1. ordered Hg₀.₅Zn₀.₅Se [P4̄m2]: DFT-HSE06 calculated direct gap E_g^dir 0.91 eV
2. Cr₃BO₆ [Pnma]: time-dependent r²SCAN main peak position of the TDDFT energy-loss function 27.4 eV